Calculations on Pd4GeSi in P-6m2, hexagonal with DFT-PBE yield an atomic volume of 14.9 Å^3/atom.